Computed values

We ran PBEsol ΔSCF on r2SCAN+rVV10 geometries on a C atom (in C9H15Pt; bonded to 3 C and Pt, and to Ru of the surface) of the adsorbed product of the step Pt(MeCp)Me3 → C9H15Pt* + H* (Pt(MeCp)Me3 dissociates at a C-H bond of the ring's methyl) on (2×2)-O/Ru(0001) (0.25 ML, hcp hollow) (coverage 0.99 per nm²) (remark: not checked against measurements; the product may have lower forms) and found that its core-level C 1s binding-energy shift (relative to C bonded to 3 C and Pt in gaseous Pt(MeCp)Me3, after adding the adsorbate-free surface's work function) is -0.45 eV.

When an isolated system of one neutral strontium atom and one neutral niobium atom (lowest electronic state found, head-on collision, by centre-of-mass energy) is calculated with scalar-relativistic PBE0 (remark: not checked against measurements), the distance of closest approach at 1000 eV is 0.647 angstrom and the distance of closest approach at 3000 eV is 0.4637 angstrom.

When a shorted capacitor of polar (Pca21) Hf0.5Zr0.5O2 (001) between Ru(0001) electrodes (8 cation planes thick, ordered alloy, hcp Ru strained to fit the film, abrupt single-domain model, polarization counted from cubic fluorite, polarized from bottom to top, with one O vacancy in the outermost layer at the bottom interface, one per 79 Å², neutral cell, planes counted from the interface that the polarization points away from) is calculated with r2SCAN+rVV10 (remark: not checked against measurements; the electrode is strained by up to 5.9%), the avg. cation Bader charge, cation plane no. 1 is 2.54 e, the avg. cation Bader charge, cation plane no. 2 is 2.67 e, the avg. cation Bader charge, cation plane no. 3 is 2.67 e, the avg. cation Bader charge, cation plane no. 4 is 2.67 e, the avg. cation Bader charge, cation plane no. 5 is 2.67 e and the avg. cation Bader charge, cation plane no. 6 is 2.67 e.

When the reaction ZrOBr(g) + e⁻ → ZrO⁻(g) + Br(g) is calculated with r2SCAN-D4//ωB97X-D3(BJ) (remark: not checked against measurements), the thermochemical threshold Eth(0 K) is 3.26 eV.

We ran RPBE//rev-vdW-DF2 on CH3C(CH)OH adsorbed on Si-terminated CoSi2(111) (remark: the same calculation in rev-vdW-DF2 missed its lab check) and found that its E_form (ref. CH4(g), H2O(g), H2(g)) is 3.79 eV.

When B2 PdCu [Pm-3m] is calculated with TASK (remark: not checked against measurements), the product of bulk resistivity and electron mean free path, ρ₀λ, for constant mean free path is 10.7 ×10⁻¹⁶ Ω m².

We ran r2SCAN + T-matrix and Boltzmann transport on molybdenum at the aluminum position in zinc-blende AlP (charge +1, 2 unpaired electrons, no free-carrier scattering, 1e20 defects/cm³) (remark: this method missed its lab check on dopants that give free carriers; leaves out scattering by the defect's spin or reorientation) and found that its LTC at 300 K with the defect modelled solely by its mass difference ΔM is 52.1 W/mK.

We ran HSE06-D3(BJ)//r2SCAN+rVV10 on the etch step (*Si)2(*SiF)CF + F2(g) → (*Si)(*SiF)CF2 + *SiF (F2 breaking the C-Si back bond; C in place of the reacting Si atom) on Si(100)-(2×1):F with one F per dimer atom (1.18 nm² cell) (remark: its k-points omit Γ, so the gap may be too wide) and found that its computed electronic band gap of the thin slab prior to the step, with surface states included is 1.84 eV, its energy of the highest occupied state of the initial slab, referenced to vacuum is -7.12 eV, its E_LUMO − E_vac of the slab before reaction is -5.28 eV, its computed Eg (thin slab with surface states, after the step, any gaseous product desorbed) is 2.04 eV, its E_HOMO − E_vac of the slab (after the step, any gaseous product desorbed) is -7.25 eV and its bottom of the slab's unoccupied states relative to vacuum at the end of the step, with any evolved gas removed is -5.21 eV.